{"compound": "3-layer stack of WSi2N4 in AbBcBbA CaAbAaC AbBcBbA stacking", "system": "site letters run upward through the stack, cations lowercase and anions uppercase", "method": "HSE06-D3(BJ) on r²SCAN+rVV10 geometries", "remark": "not checked against measurements", "electrostatic potential step (vacuum above minus below) [mV]": 0.0, "out-of-plane 2D polarization (positive upward) [pC/m]": 0.000}
{"compound": "parallel bilayer of WS2 on MoS2 in AbA AbA stacking", "system": "stacking order: bottom → top, anions: uppercase, in-plane lattices: strained to match", "method": "optB86b-vdW", "remark": "not checked against measurements", "electrostatic potential step (vacuum above minus below) [mV]": 15.3}
{"compound": "bilayer of WSSe (Se-W-S from the bottom) on MoSSe (Se-Mo-S from the bottom) in AbA CaC stacking", "system": "stacking order: bottom → top, anions: uppercase, in-plane lattices: strained to match", "method": "HSE06-D3(BJ) on r²SCAN+rVV10 geometries", "remark": "not checked against measurements", "electrostatic potential step (vacuum above minus below) [mV]": -1388.7}
{"compound": "an antiparallel bilayer of PtSe2 in AbC AcB stacking", "system": "sites lettered from the bottom, anions in capitals", "method": "rev-vdW-DF2", "remark": "not checked against measurements", "electrostatic potential step (vacuum above minus below) [mV]": 85.0, "interlayer shear mode of rigid layers [cm-1]": 18.2, "interlayer breathing mode of rigid layers [cm-1]": 27.5, "mean electrostatic potential at the upper layer's atoms minus the lower's [mV]": 72.1}